DFT results

## 4H-SiC [P63mc], Pd on Si's site, 4H polytype, charge -2, spin 1, on the hexagonal site of Si, about C3v symmetry, nucleus: C with 4 Si at 1.87 to 1.91 Å, 4.8 Å from the atom with the most spin, mean of 3 alike
HSE06 results
remark: the ground state is unsure
smallest-magnitude principal component of the carbon-13 HFC tensor: 1.88 MHz
intermediate-magnitude principal value of the ¹³C hyperfine tensor: 1.97 MHz
largest-magnitude principal component of the carbon-13 HFC tensor: 3.52 MHz
core spin-polarisation contribution to the ¹³C Fermi contact term: -0.38 MHz

## MgZnO2 (Pmc21) with 6.25% of the Zn sites occupied by Ge (1.3×10²¹ cm⁻³), ordered alloy, charge-neutral dopants repeated periodically, cell at the pristine-host r2SCAN lattice, dopant site symmetry m (Cs), spin-orbit omitted
HSE06 on r²SCAN geometries results
remark: not checked against measurements; another form is close in energy, and other methods may prefer it
conduction band velocity normalized to the undoped band's at the level one electron per dopant would reach (corrected for the dopant array's band folding): 0.92
conduction-band unfolding weight at the nominal Fermi energy for one electron per impurity: 79 %
Ge character of the CB (at E_F for 1 e⁻ per dopant): 3.7 %
projected weight of the undoped conduction band on the atom to be replaced, at the level one electron per dopant would reach: 1.9 %

## Mo(110) (clean surface), C atom (bonded to 3 H and N) of intact adsorbed HNEtMe, coverage = 0.89/nm2
PBEsol ΔSCF on r²SCAN+rVV10 geometries results
remark: not checked against measurements
core-level C 1s binding-energy shift (relative to C bonded to 3 H and N in gaseous HNEtMe, after adding the adsorbate-free surface's work function): -0.85 eV

## bare α-quartz SiO2(0001) closed by siloxane bridges, etch step (*O)2SiF2 + HF(g) + NH3(g) → (*O)SiF3 + *OH + NH3(g) (HF breaking the Si-O back bond, with NH3 as the proton's relay; once the site has reacted with 2 HF), 1.44 nm² slab model
RPBE//r²SCAN+rVV10 results
remark: r2SCAN+rVV10 missed its lab check on barriers; a barrierless path may exist; a higher saddle may lie on the way; the saddle covers only a later part of the step
activation energy barrier with the start of the path taken as zero: 0.14 eV
TS energy relative to isolated reactants: -0.32 eV